| Formula | Symmetry | Theory | Result |
|---|---|---|---|
| LaPdRuY | F-43m | r2SCAN | d_NN(La–Pd) 3.05 Å; d_NN(Y–Ru) 3.05 Å |
| AuBi4Pd5 | I4 | r2SCAN | d_NN(Pd–Au) 2.73 Å; first-neighbor distance r(Pd–Pd) 2.78 Å; d_NN(Pd–Bi) 2.84 Å |